Simulation summary

A surface Zr atom (bonded to 6 O, and to Cl of the adsorbate; 1.6 Å below the adsorbate-free surface's top heavy atom; one of 2 alike) beside reacted SiHCl3 (split into Cl2HSi (on O and Zr) and Cl (on Zr)) on hydroxylated ($\bar{1}$11) surface of monoclinic ZrO$_2$ with 4.5 bridging OH groups per nm² (areal coverage of 0.75 per square nanometer) was studied in PBEsol ΔSCF on r2SCAN+rVV10 geometries (remark: its lab check passed, but had no case like this; its calibration, in a metal, may not carry over; other products may be lower; less sure for a transition metal in a compound), where its Zr 3d5/2 core ionization energy (relative to the vacuum level of the surface with no adsorbate, calibrated using one experimental peak) equals 185.93 eV.